The (100) facet of Sc3RuGa2 (P4/mmm) (3 Sc termination above RuGa2 and, on the other side, RuGa2 termination above 3 Sc) was studied in r²SCAN, where its average surface energy of the two slab faces equals 1.93 J/m² and its tensile surface stress averaged over both faces and all in-plane directions equals 1.1 N/m. Within r2SCAN+rVV10, the (101) facet of chalcopyrite CdSnAs2 (half a layer of As termination above Cd, As and Sn) is found to have an average surface energy of the two slab faces of 0.74 J/m² and a tensile surface stress averaged over both faces and all in-plane directions of 1.4 N/m. The (10-11) facet of TaRu7 (P-6m2) (2 Ru termination above 2 Ru and TaRu and, on the other side, 2 Ru termination above TaRu) was studied in r²SCAN, where its average surface energy of the two slab faces equals 3.07 J/m² and its tensile surface stress averaged over both faces and all in-plane directions equals 3.6 N/m. The (001) facet of ZnNi2O4 (I4_1/a) (half a layer of Zn termination above 2 O) was studied in r²SCAN, where its average surface energy of the two slab faces equals 1.29 J/m² and its tensile surface stress averaged over both faces and all in-plane directions equals 2.8 N/m.